An In atom (bonded to 4 O; 3.71 Å from the defect) at an O vacancy (charge +2; the missing O was bonded to 1 In, 2 Ga and 1 Zn; nearest metals Ga at 2.1 Å, In at 2.2 Å, Ga at 2.3 Å, Zn at 2.4 Å and Ga at 3.6 Å) in a-InGaZnO₄ cooled at a rate of 270 × 10¹² K/s was studied in r2SCAN meta-GGA (remark: such values missed their lab check, which had only other elements; a learned potential made the glass), where its quadrupole coupling C_Q of ¹¹⁵In equals 213 MHz and its field-gradient asymmetry η equals 0.63.